- near-interface Ge dangling bond (back bonds: 2 Ge, 1 O) in GeO2 on Ge(001), 0.9 Å into the Ge from interface 1, total charge 0, reaction: among the atoms of Ge-H + HCl, a step that breaks Ge-H and O-H and forms Ge-Cl and H-H: r2SCAN (remark: one path at one site in one model; not checked against measurements) ΔEIS relative to a lone neutral passivated DB and HCl gas 0.33 eV
- near-interface Si dangling bond (back bonds: 2 Si, 1 O) in Al2O3 on Si(001), 0.6 Å into the Si from interface 1, the upper (001) face of Si against Al2O3, total charge 0, reaction: among the atoms of Si-H + HCl, a step that breaks Si-H and O-H and forms Si-Cl, Al-O and H-H: r2SCAN (remark: one path at one site in one model; not checked against measurements) ΔEIS relative to a lone neutral passivated DB and HCl gas 0.03 eV